First-principles data

Compound & Symmetry & Case & Method & Calculated band gap [eV] \\
\hline
hexagonal Sc$_{3}$CoGa$_{3}$Ge$_{2}$ (scandium cobalt gallium germanide) & P$\bar{6}$2m & uniaxial strain ∥ [1$\bar{1}$00]: +0.75% & HSE & 0.0 \\